First-principles data

PBEsol on r2SCAN geometries gives the model's only W atom bonded to nine W and one O in the electrode in a stack of W(110)/m-HfO2(010)/W(110) MIM structure with 5.6 added oxygen atoms per nm² (remark: atoms' shifts narrowly missed their lab check; one small model of the interface) an initial-state W 4f binding energy minus its mean value inside the electrode of 0.06 eV.